DFT results

| crystal | space group | functional | remark | formation enthalpy [eV per atom] | experimental value |
|---|---|---|---|---|---|
| V2MoSi | P42/mmc | DFT-PBEsol | - | -0.51 | - |
| Rb2TcBr2I4 | C2/m, monoclinic | DFT-HSE06 | doubtful: it includes the strain energy of another functional's geometry | -0.89 | - |
| In2Sb2Ga2Te9 | C2/m, monoclinic | PET-OMat-S (machine-learned potential) | doubtful: it includes the strain energy of another functional's geometry | -0.20 | - |
| Au8InSn2 | C2/m, monoclinic | DFT-HSE06 | doubtful: it includes the strain energy of another functional's geometry | -0.05 | - |
| CaSnZnCdO4 | Pm, monoclinic | DFT-r2SCAN | - | -1.78 | - |
| Fe3CoPt2Ni6 | Pm, monoclinic | MACE-MPA-0 (machine-learned potential) | - | -0.10 | - |
| Sc2TaC2 | C2/c | MS-B86bl | doubtful: it includes the strain energy of another functional's geometry | -0.63 | - |
| Ni2SnSb | P-6m2, hexagonal | MACE-MPA-0 (machine-learned potential) | - | -0.27 | - |
| Zr4TaNbSi4 | P4/m | LAK | - | -0.86 | - |
| Ba2SrAu3O6 | C2/m, monoclinic | DFT-PBEsol | - | -1.41 | - |
| C15 NbCr2 | Fd-3m, cubic | DFT-PBEsol | - | -0.03 | formation enthalpy = -20.9 kJ/mol (cubic, 298 K) |
| La3AuS6 | P-1, triclinic | DFT-r2SCAN | - | -1.88 | - |
| Ba4InO | I41/a | r2SCAN+rVV10 | - | -1.08 | - |
| LaIr2Ga2 | P4/nmm, tetragonal | PET-OMAD-S (machine-learned potential) | - | -0.69 | - |
| La2PtAl | R3m, rhombohedral | DFT-PBEsol | - | -0.71 | - |
| CaAu3Zn3 | P6_3/m, hexagonal | DFT-HSE06 | doubtful: it includes the strain energy of another functional's geometry | -0.36 | - |